DFT results

monoclinic Mg-Zn-Al compound MgZn4Al2 [C2/m]; DFT (PBEsol) (remark: without LO-TO splitting); maximum zone-center phonon frequency (no LO-TO splitting): 449 cm^-1
orthorhombic ordered Cd0.2Zn0.8Te [Imm2]; DFT (PBEsol); hole conductivity effective mass (directional harmonic mean): 0.201 m_e; polycrystalline shear modulus in the Voigt-Reuss-Hill approximation: 21.59 GPa; Hill-averaged Young's modulus: 56.33 GPa; ν_VRH: 0.305; longitudinal wave velocity of the polycrystalline aggregate: 3.647 km s⁻¹